Formula  Space group  Method  Remark  Net moment [μB per atom]
AcInO₃  P6₃cm  r²SCAN  -  0.0
ZrPdSb  Pnma  r²SCAN  -  0.0
Cs2PtTe2  C2/m  r2SCAN+rVV10  -  0.0
WN2  P63/mmc  HSE  -  0.0
Ta₂VSe₂S₄  Cm  r2SCAN+rVV10  -  0.0
Cs₃Ag₃Sb₂  R3̄m  r2SCAN+rVV10  -  0.0
wurtzite MgTe  -  HSE06+D3  -  0.0
Ba₂P₇Br  P2₁/m  r²SCAN  -  0.0
BaPdCd  P4/nmm  GGA-PBEsol  -  0.0
RaBaCuScO₃Te  P4mm  r2SCAN+rVV10  -  0.0
BaNiP  Cmce  r²SCAN  -  0.0
MgIr₂P₂  I4/mmm  r²SCAN  -  0.0
Ag₂Al₆AsP₃S₄  P2/m  r²SCAN  -  0.0
Cr₃BO₆  Pnma  r²SCAN  the magnetic order is undecided  0.0
MgNiPt₄Zn₄  Pm  r²SCAN  -  0.0
pyrochlore Y₂Hf₂O₇  -  HSE  -  0.0